Simulation summary

Within PBE, Bi at the Se position (site 4 of 4) in cadmium manganese selenide (CdMn3Se4) (space group P3m1) (under +2.4% of biaxial strain in the (0001) plane, 6.25% Bi) is found to have a unit-cell edge length a of 4.356 Å, a cell parameter along the c axis of 13.53 Å, a mean distance between the dopant and its 4 nearest neighbours of 2.810 Å and a change in average atomic volume of 0.985 %.

Within PET-OMAD-S (machine-learned potential), HfZr2CN2 (space group Imm2) is found to have a lowest optical phonon frequency at Γ (imaginary shown as negative) of 155.4 1/cm.

MoWPt4NiSi5 (space group Pm) was studied in LDA, where its DOS near E_F (about ±0.4 eV) equals 0.441 states/eV per atom.

The (001) surface of B20 CoGe (space group P213) (7.0 Å film) was studied in LDA, where its γ_surf equals 1.70 J/m².

Within LDA, a (001) film of Mg2Zn intermetallic (about 10 Å thick ({0001} on the underlying hexagonal axes), with Cd for the outermost Mg) is found to have an E_vac − E_F of 4.42 eV.

ScBi2FeO6 (space group R3) was studied in HSEsol (remark: not the ground state), where its theoretical width of the largest electronic gap close to E_F equals 3.518 eV, its theoretical gap between the highest occupied and lowest unoccupied levels equals 3.518 eV and its largest local magnetic moment (spin contribution) equals 3.983 μB.

Within PBEsol, the (100) surface plane of InGa2PAs2 (space group Imm2) (4.1 Å film) is found to have an electron affinity χ of 3.68 eV.

The (010) surface of W2C (space group Pbcn) (12.1 Å film) was studied in RPBE, where its E_vac − E_F equals 3.78 eV. Experimentally, W2C (phase not stated) has a work function of 4.58 eV (thermionic emission).

ordered Si1.5Ge1.5N4 (space group C2) was studied in PBE+D2 (remark: doubtful: it includes the strain energy of another functional's geometry), where its ΔE_mix vs. I-43d Ge3N4 and I-43d Si3N4 equals 1.650 meV per atom.

Within PBEsol, N at the O position (4-fold site) in yttrium niobium oxide (YNbO4) (space group P2/c) (1 in 16) is found to have a net spin magnetization integrated over the cell of 1 μB and a largest local magnetic moment (spin contribution) of 0.593 μB.

Neutral Zn on the Ga site in ZrZn2Ga intermetallic (space group P4/mmm) (32-atom cell, from the pure elements) was studied in PBEsol (remark: doubtful), where its ΔE_f equals 0.67 eV.

The (001) surface plane of Cd (space group I4/mmm) (13.1 Å film) was studied in LDA (remark: doubtful: it includes the strain energy of another functional's geometry), where its γ_surf equals 1.11 J/m². Experimentally, Cd (phase not stated) has a mean surface energy of 0.67 J/m² (573 K).

Mn at the Cu position in CoNiCu intermetallic (space group P3m1) (11.1% Mn) was studied in PBEsol, where its DOS near E_F (about ±0.4 eV) equals 1.064 states/eV per atom, its near-E_F spin polarization equals -57.25 %, its net spin magnetization integrated over the cell equals 22.37 μB and its largest local magnetic moment (spin contribution) equals 3.100 μB.

A neutral N vacancy (next to 2 Ge and 1 Hf) in HfGe5N8 (space group I-4) (28-atom cell, from the pure elements) was studied in r2SCAN (remark: doubtful: it includes the strain energy of another functional's geometry), where its ΔE_f equals 1.68 eV.

Within HSE06, a sheet of ordered Hf0.5Zr0.5S2 is found to have a theoretical E_g of 1.90 eV.

A sheet of LuLaTe6 (space group Amm2) (2 layers) was studied in vdW-DF-C09 (remark: doubtful), where its DOS near E_F (about ±0.2 eV) equals 0.263 states/eV per atom.